Y2VPO8 (I-4m2)
functional: HSE06
remark: doubtful: it includes the strain energy of another functional's geometry
energy of mixing ΔE_mix (reference states: YVO4 and YPO4, both in space group I41/amd): 6.085 meV/atom